transition-state theory on r2SCAN+rVV10 gives MoCl5 adsorbed on a full inhibitor layer of acetic acid (bound by AcOH + NH2* → C2H3O2* + NH3; 4.3 per nm²), less one molecule per cell, on amorphous Si<sub>3</sub>N<sub>4</sub> film surface with NH<sub>2</sub> and NH site densities of 4.3 and 4.3 nm⁻², respectively (1.16 nm² cell) (remark: not checked against measurements; one patch of a glass that a learned potential made; the slab has a lower form; with estimated vibrations) a Arrhenius activation energy of molecular desorption (400 °C) of 1.27 eV, a log10 of the prefactor of molecular desorption in s⁻¹ (400 °C) of 19.1, a log10 of the rate constant of molecular desorption in s⁻¹ (250 °C) of 6.8, a log10 of the rate constant of molecular desorption in s⁻¹ (400 °C) of 9.6 and a log10 of the rate constant of molecular desorption in s⁻¹ (550 °C) of 11.3.
transition-state theory on rev-vdW-DF2//r2SCAN+rVV10 gives H2 adsorbed on a full inhibitor layer of CF3COOH (bound by CF3COOH + OH* → C2O2F3* + H2O; 0.7 per nm²) on methylated a-SiO<sub>2</sub> representing SiOCH, with surface densities of 2.8 nm⁻² for Si-CH<sub>3</sub> and 1.4 nm⁻² for OH (1.45 nm² cell) (remark: r2SCAN+rVV10 missed its lab check on layers' densities and losses; one patch of a glass that a learned potential made; the slab may have a lower form) a Arrhenius activation energy of molecular desorption (250 °C) of 0.01 eV, a log10 of the rate constant of molecular desorption in s⁻¹ (150 °C) of 11.9, a log10 of the rate constant of molecular desorption in s⁻¹ (250 °C) of 11.9, a log10 of the rate constant of molecular desorption in s⁻¹ (350 °C) of 11.9 and a log10 of the rate constant of molecular desorption in s⁻¹ (450 °C) of 11.9.
transition-state theory on optB88-vdW//r2SCAN+rVV10 gives MoO2Cl2 adsorbed on a full inhibitor layer of 1-octanethiol (bound by OctSH + OH* → C8H17S* + H2O; 4.5 per nm²), less one molecule per cell, on a-Al<sub>2</sub>O<sub>3</sub> with a surface OH coverage of 7.2 per nm² (1.11 nm² cell) (remark: not checked against measurements; one patch of a glass that a learned potential made; the slab has a lower form; with estimated vibrations) a Arrhenius activation energy of molecular desorption (400 °C) of 0.66 eV, a log10 of the rate constant of molecular desorption in s⁻¹ (250 °C) of 10.9, a log10 of the rate constant of molecular desorption in s⁻¹ (400 °C) of 12.3 and a log10 of the rate constant of molecular desorption in s⁻¹ (550 °C) of 13.2.
transition-state theory on optB88-vdW//r2SCAN+rVV10 gives Mo(C6H6)2 adsorbed on a full inhibitor layer of bis(dimethylamino)dimethylsilane (bound by SiMe2(NMe2)2 → SiC4H12N* + C2H6N*; 1.3 per nm²), less one molecule per cell, on clean W(110) surface (1.48 nm² cell) (remark: not checked against measurements; a structure isn't fully relaxed; with estimated vibrations) a Arrhenius activation energy of molecular desorption (250 °C) of 3.51 eV, a log10 of the rate constant of molecular desorption in s⁻¹ (150 °C) of -24.3, a log10 of the rate constant of molecular desorption in s⁻¹ (250 °C) of -16.2 and a log10 of the rate constant of molecular desorption in s⁻¹ (350 °C) of -10.8.
transition-state theory on rev-vdW-DF2//r2SCAN+rVV10 gives RuO4 adsorbed on a full inhibitor layer of pyridine (bound by pyridine → pyridine*; 2.5 per nm²), less one molecule per cell, on bare Ru(0001) (1.57 nm² cell) (remark: not checked against measurements; with estimated vibrations) a Arrhenius activation energy of molecular desorption (250 °C) of 4.07 eV, a log10 of the rate constant of molecular desorption in s⁻¹ (150 °C) of -30.7, a log10 of the rate constant of molecular desorption in s⁻¹ (250 °C) of -21.4 and a log10 of the rate constant of molecular desorption in s⁻¹ (350 °C) of -15.2.